Y$_2$Fe$_{14}$Ga$_3$C$_2$ in C2/m, No. 12; r²SCAN; crystal elongation from the Wulff construction: 1.052; flatness of the equilibrium crystal shape: 1.01; Wulff area fraction of the main facet family: 16 %; average surface energy γ$_{avg}$ of the Wulff particle: 1.99 J m-2; nanoparticle formation energy (size 5 nm): 0.097 eV per atom; sphericity of the Wulff shape: 0.96
Ni$_5$Pt$_6$ in P1, No. 1; r²SCAN; crystal elongation from the Wulff construction: 1.028; flatness of the equilibrium crystal shape: 1.01; average surface energy γ$_{avg}$ of the Wulff particle: 1.82 J m-2; nanoparticle formation energy (size 5 nm): 0.120 eV per atom; sphericity of the Wulff shape: 0.91
Ca$_2$Bi in I4/mmm, No. 139; r2SCAN+rVV10; crystal elongation from the Wulff construction: 1; flatness of the equilibrium crystal shape: 1.099; Wulff area fraction of the main facet family: 30 %; average surface energy γ$_{avg}$ of the Wulff particle: 0.69 J m-2; nanoparticle formation energy (size 5 nm): -0.757 eV per atom; sphericity of the Wulff shape: 0.93
ordered Hg$_{0.8}$Cd$_{0.2}$S in I$\bar{4}$m2, No. 119; r2SCAN+rVV10; crystal elongation from the Wulff construction: 1; flatness of the equilibrium crystal shape: 1.29; average surface energy γ$_{avg}$ of the Wulff particle: 0.39 J m-2; nanoparticle formation energy (size 5 nm): -0.233 eV per atom; sphericity of the Wulff shape: 0.91
Ta$_4$Tc in I4/m, No. 87; r²SCAN; crystal elongation from the Wulff construction: 1; flatness of the equilibrium crystal shape: 1; average surface energy γ$_{avg}$ of the Wulff particle: 2.923 J m-2; nanoparticle formation energy (size 5 nm): 0.139 eV per atom; sphericity of the Wulff shape: 0.96
Sc5Si6 in Cmmm; r²SCAN; crystal elongation from the Wulff construction: 1.1; flatness of the equilibrium crystal shape: 1.018; Wulff area fraction of the main facet family: 43 %; average surface energy γ$_{avg}$ of the Wulff particle: 1.19 J m-2; nanoparticle formation energy (size 5 nm): -0.586 eV per atom; sphericity of the Wulff shape: 0.91
YbAlB4 in Pbam; r²SCAN; crystal elongation from the Wulff construction: 1.01; flatness of the equilibrium crystal shape: 1.22; Wulff area fraction of the main facet family: 29 %; average surface energy γ$_{avg}$ of the Wulff particle: 2.075 J m-2; nanoparticle formation energy (size 5 nm): -0.339 eV per atom; sphericity of the Wulff shape: 0.92
EuIrIn$_2$ in Cmcm, No. 63; r²SCAN; crystal elongation from the Wulff construction: 1.02; flatness of the equilibrium crystal shape: 1.13; Wulff area fraction of the main facet family: 28 %; average surface energy γ$_{avg}$ of the Wulff particle: 0.971 J m-2; nanoparticle formation energy (size 5 nm): -0.410 eV per atom; sphericity of the Wulff shape: 0.95
ordered Ga$_{0.5}$Al$_{0.5}$O in R$\bar{3}$m, No. 166; r2SCAN+rVV10; crystal elongation from the Wulff construction: 1; flatness of the equilibrium crystal shape: 1.504; Wulff area fraction of the main facet family: 31 %; average surface energy γ$_{avg}$ of the Wulff particle: 1.44 J m-2; nanoparticle formation energy (size 5 nm): -2.342 eV per atom; sphericity of the Wulff shape: 0.88
Hf$_6$CN$_2$ in P$\bar{3}$1m, No. 162; r²SCAN; crystal elongation from the Wulff construction: 1.02; flatness of the equilibrium crystal shape: 1; Wulff area fraction of the main facet family: 53 %; average surface energy γ$_{avg}$ of the Wulff particle: 2.02 J m-2; nanoparticle formation energy (size 5 nm): -0.893 eV per atom; sphericity of the Wulff shape: 0.90
α-TiAu; r²SCAN; crystal elongation from the Wulff construction: 1; flatness of the equilibrium crystal shape: 1.02; Wulff area fraction of the main facet family: 26 %; average surface energy γ$_{avg}$ of the Wulff particle: 1.74 J m-2; nanoparticle formation energy (size 5 nm): -0.238 eV per atom; sphericity of the Wulff shape: 0.94
Hf$_2$Se$_3$ in Cc, No. 9; r2SCAN+rVV10; crystal elongation from the Wulff construction: 1.1; flatness of the equilibrium crystal shape: 1.03; Wulff area fraction of the main facet family: 20 %; average surface energy γ$_{avg}$ of the Wulff particle: 0.915 J m-2; nanoparticle formation energy (size 5 nm): -1.300 eV per atom; sphericity of the Wulff shape: 0.94
Dy$_4$HgSe$_2$ in Cmcm, No. 63; r2SCAN+rVV10; crystal elongation from the Wulff construction: 1.04; flatness of the equilibrium crystal shape: 1.056; Wulff area fraction of the main facet family: 47 %; average surface energy γ$_{avg}$ of the Wulff particle: 1.06 J m-2; nanoparticle formation energy (size 5 nm): -1.151 eV per atom; sphericity of the Wulff shape: 0.91
Cs2Hg3Se4 in Ibam; r2SCAN+rVV10 (remark: with most of the surface rearranged); crystal elongation from the Wulff construction: 1.119; flatness of the equilibrium crystal shape: 1.16; Wulff area fraction of the main facet family: 43 %; average surface energy γ$_{avg}$ of the Wulff particle: 0.31 J m-2; nanoparticle formation energy (size 5 nm): -0.674 eV per atom; sphericity of the Wulff shape: 0.94
α-gadolinium pyrosilicate; r²SCAN; crystal elongation from the Wulff construction: 1.508; flatness of the equilibrium crystal shape: 1.04; Wulff area fraction of the main facet family: 31 %; average surface energy γ$_{avg}$ of the Wulff particle: 1.11 J m-2; nanoparticle formation energy (size 5 nm): -3.326 eV per atom; sphericity of the Wulff shape: 0.87
Sc5ZrN6 in C2/m; r²SCAN; crystal elongation from the Wulff construction: 1; flatness of the equilibrium crystal shape: 1; average surface energy γ$_{avg}$ of the Wulff particle: 1.432 J m-2; nanoparticle formation energy (size 5 nm): -2.026 eV per atom; sphericity of the Wulff shape: 0.81
Y$_4$Sb$_3$Se in Cmmm, No. 65; r2SCAN+rVV10; crystal elongation from the Wulff construction: 1.06; flatness of the equilibrium crystal shape: 1.001; average surface energy γ$_{avg}$ of the Wulff particle: 0.71 J m-2; nanoparticle formation energy (size 5 nm): -1.391 eV per atom; sphericity of the Wulff shape: 0.81
Cu2 Ga2 Tb1 in P4/nmm; r²SCAN; crystal elongation from the Wulff construction: 1.01; flatness of the equilibrium crystal shape: 1; Wulff area fraction of the main facet family: 39 %; average surface energy γ$_{avg}$ of the Wulff particle: 1.38 J m-2; nanoparticle formation energy (size 5 nm): -0.312 eV per atom; sphericity of the Wulff shape: 0.96
CdGeBi$_2$ in I$\bar{4}$2d, No. 122; r2SCAN+rVV10 (remark: with most of the surface rearranged); crystal elongation from the Wulff construction: 1; flatness of the equilibrium crystal shape: 1.07; Wulff area fraction of the main facet family: 32 %; average surface energy γ$_{avg}$ of the Wulff particle: 0.46 J m-2; nanoparticle formation energy (size 5 nm): 0.290 eV per atom; sphericity of the Wulff shape: 0.97
RbBiTe$_2$ in R$\bar{3}$m, No. 166; r2SCAN+rVV10; crystal elongation from the Wulff construction: 1.11; flatness of the equilibrium crystal shape: 1; average surface energy γ$_{avg}$ of the Wulff particle: 0.30 J m-2; nanoparticle formation energy (size 5 nm): -0.627 eV per atom
6H-barium ruthenate; r²SCAN; crystal elongation from the Wulff construction: 1.28; flatness of the equilibrium crystal shape: 1; Wulff area fraction of the main facet family: 71 %; average surface energy γ$_{avg}$ of the Wulff particle: 1.09 J m-2; nanoparticle formation energy (size 5 nm): -1.929 eV per atom; sphericity of the Wulff shape: 0.94
Li$_6$Hg$_2$O in Fm$\bar{3}$m, No. 225; r²SCAN; crystal elongation from the Wulff construction: 1; flatness of the equilibrium crystal shape: 1; Wulff area fraction of the main facet family: 54 %; average surface energy γ$_{avg}$ of the Wulff particle: 0.542 J m-2; nanoparticle formation energy (size 5 nm): -0.757 eV per atom; sphericity of the Wulff shape: 0.96
In6Se7 in P21/m; r2SCAN+rVV10; crystal elongation from the Wulff construction: 1.056; flatness of the equilibrium crystal shape: 1.29; Wulff area fraction of the main facet family: 26 %; average surface energy γ$_{avg}$ of the Wulff particle: 0.42 J m-2; nanoparticle formation energy (size 5 nm): -0.555 eV per atom; sphericity of the Wulff shape: 0.91
La$_2$Cu$_2$In in P4/mbm, No. 127; r2SCAN+rVV10; crystal elongation from the Wulff construction: 1; flatness of the equilibrium crystal shape: 1.06; Wulff area fraction of the main facet family: 36 %; average surface energy γ$_{avg}$ of the Wulff particle: 1.142 J m-2; nanoparticle formation energy (size 5 nm): -0.151 eV per atom; sphericity of the Wulff shape: 0.96